Simulation summary

Q: What does hybrid DFT (HSE06) give for Nb on Sn's site next to Zn on Sn's site in rutile SnO2 (space group P42/mnm) (charge 0, spin 1/2, about Cs symmetry)?
A: The net spin on all the Nb atoms is 0.00 electrons, the net spin on all the O atoms is 1.02 electrons, the net spin on all the Sn atoms is -0.01 electrons and the net spin on all the Zn atoms is 0.00 electrons.